{"formula": "a single Mo adatom on Mo(100)", "xc": "r2SCAN+rVV10", "remark": "this method missed its lab check on metal adatoms; probably depends on the cell's size; the slab's magnetism may be an artefact", "adsorption energy from the free atom (negative if bound) [eV]": -5.583}
{"formula": "F on O's site in a stack of amorphous HfO2 between TiN(001) electrodes with 5.2 more O per nm²", "case": "1.9 Å from the electrode's outer plane at interface 1, at a site bonded to 1 Hf + 1 Ti, 8.6×10¹³ per cm²", "xc": "DFT-PBEsol", "remark": "one site in one model; not checked against measurements", "formation energy at the electrode's Fermi level (against F2 molecules and O2 molecules) [eV]": -1.04}
{"formula": "H transfer to the surface (SiH3Cl* → SiH2Cl* + H*) on the Si-terminated (112) slab of tetragonal MoSi2 with a preadsorbed F layer of 14.5 atoms nm⁻²", "case": "1.24 nm² cell", "xc": "harmonic transition-state theory on RPBE//rev-vdW-DF2", "remark": "the surface itself rearranges; the layer has a lower arrangement that the search missed; the layer rearranges into a higher form than its reference, and a lower one may exist; may include a further rebuilding of the surface; the reactant is unbound in this method, so this means little", "log10 of the forward rate constant in s⁻¹ (200 °C)": -6.8, "log10 of the forward rate constant in s⁻¹ (300 °C)": -3.5, "log10 of the forward rate constant in s⁻¹ (400 °C)": -1.1}
{"formula": "vapor-phase oxidative addition (OA) step Ru(C6H6) + H2O → RuH(C6H6)(OH)", "xc": "ωB97M-V//ωB97X-D3(BJ) (ωB97X-V for some structures)", "Eckart tunneling factor at the highest transition state (100 °C, singlet path)": 2.5, "Eckart tunneling factor at the highest transition state (200 °C, singlet path)": 1.7, "Eckart tunneling factor at the highest transition state (300 °C, singlet path)": 1.5, "Eckart tunneling factor at the highest transition state (400 °C, singlet path)": 1.3}
{"formula": "a-SiO2 surface at a free OH coverage of 1.4 per nm²", "case": "one impact of a neutral 25 eV Ar atom, incident along the normal, aimed at a point 0.1 Å from the middle of the widest gap between the top atoms, on a line that passes 0.78 Å from O 3.4 Å below the top and 1.48 Å from Si 3.7 Å below the top, slab at 0 K, at the moment of the greatest force on the projectile", "xc": "DFT-r2SCAN", "remark": "not checked against measurements; one trajectory, not a mean; a learned potential made the glass", "potential energy (relative to the slab at rest and the projectile far away) [eV]": 8.14}
{"formula": "a-InGaZnO (In:Ga:Zn = 2:3:1)", "case": "Ga atom (neighbours O at 1.81, 1.83 and 1.90 Å; H at 1.59 Å; nearest metal Ga at 3.07 Å; 1.59 Å from the defect) at interstitial H (charge -1; as H on metal; nearest metals Ga at 1.6 Å, In at 2.2 Å, Ga at 3.0 Å, Zn at 3.0 Å and Ga at 3.3 Å)", "xc": "r2SCAN ΔSCF", "remark": "not checked against measurements; a learned potential made the glass; usually not the lowest form at this charge; includes a lasting rearrangement of the glass; without the cell's charged background, about 0.2 eV higher per unit of positive charge", "core-level Ga 2p binding-energy shift (relative to its element's mean in the defect-free film) [eV]": -0.31}
{"formula": "bare Cu(111)", "case": "reaction [C4H9O3P]H* + RuO4 → [C4H9O3P]RuO3(OH)* at a full inhibitor layer of butylphosphonic acid (bound by BuPO3H2 → PC4H10O3* + ½ H2; 5.4 per nm²), less one molecule per cell,, 1.48 nm² cell", "xc": "r2SCAN+rVV10", "remark": "its electronic state is in doubt; the reference layer relaxed to a lower form", "Bader charge of the reacting H atom at the transition state [e]": 0.56, "Bader charge of the reacting Ru atom at the transition state [e]": 1.91}
{"formula": "β-silicon nitride", "case": "O substituting for N complexed with a N vacancy, charge 0, on the N site with 3 Si at 1.73 Å and the N site with 3 Si at 1.73 to 1.74 Å", "xc": "DFT-r2SCAN", "remark": "such values missed their lab check", "initial-state N 1s binding-energy shift from the perfect crystal (mean over 2 atoms 2.4 Å from the defect's centre) [eV]": 0.08, "initial-state N 1s binding-energy shift from the perfect crystal (mean over 2 atoms 3.2 Å from the defect's centre) [eV]": 0.25, "initial-state N 1s binding-energy shift from the perfect crystal (mean over 2 atoms 3.5 Å from the defect's centre) [eV]": 0.02, "initial-state N 1s binding-energy shift from the perfect crystal (one atom 3.6 Å from the defect's centre) [eV]": 0.27, "initial-state N 1s binding-energy shift from the perfect crystal (mean over 2 atoms 4.0 Å from the defect's centre) [eV]": 0.05, "initial-state N 1s binding-energy shift from the perfect crystal (one atom 4.2 Å from the defect's centre, the lower in value of 2 sorts there) [eV]": -0.50}